Simulation summary

r²SCAN run on RuAl2 in Fddd, Va_Ru^0, Ru-rich chemical potentials finished: formation energy = 4.06 eV
HSE06 run on CdZn4Se4S in Imm2, (010) facet, terminated by Se over Zn and Zn, from the bulk band edges finished: ionization potential = 6.40 eV
r2SCAN+rVV10 run on SiPF in R3m finished: volume = 19.0 Å³/atom
r²SCAN run on tetragonal double perovskite Sr2CdWO6 in I4/m, (001) surface, ending in CdWO4 over O, from the bulk band edges finished: ionization potential = 5.95 eV
r2SCAN with HSE06 band edges run on paralstonite barium calcium carbonate, Ca_i (remark: further charges may be stable) finished: transition level above valence band (+2/0) = 3.71 eV, transition level below conduction band (+2/0) = 2.38 eV
r2SCAN+rVV10 run on InSbS4 in P2/m, (011) facet, terminated by a half-occupied layer of Sb over 2 S finished: work function = 5.30 eV
r²SCAN run on Mg3In in P63/mmc, (10-10) facet, terminated by MgIn over 2 Mg finished: outer atoms move out from slab middle (Mg) = -0.04 Å, outer atoms move out from slab middle (In) = -0.08 Å
r2SCAN with HSE06 band edges run on 3C-silicon carbide in F-43m, vanadium substitutional on silicon (remark: further charges may be stable) finished: transition level above valence band (+1/0) = 1.40 eV, transition level below conduction band (+1/0) = 0.83 eV [experimental value: SiC (3C, F-43m): defect level above the valence band = 1.7 eV (for V, donor, optical photoionization threshold, p-type, photo-EPR), defect level below the conduction band = 0.66 eV (for V, 300 K, donor)]